Calculated properties

ThMg2Ge2 (101) surface (P4/mmm, No. 123) / r2SCAN meta-GGA / γ_surf 1.11 J m⁻²
barium metatantalate (P-31m, No. 162) / GW (G0W0@r2SCAN) / computed electronic band gap 6.63 eV [measured: BaTa2O6 (orthorhombic): band gap 4.1 eV]
Mg26CrO27 (001) surface (I4/mmm, No. 139), another cut of the same face / r2SCAN meta-GGA (remark: may be polar) / γ_surf 0.98 J m⁻²
YGaI (P-3m1, No. 164) / r2SCAN+rVV10 / barrier height for layer gliding 1.23 meV Å⁻² / sliding barrier ΔE_slide (larger value if there are two inequivalent gaps) 1.23 meV Å⁻²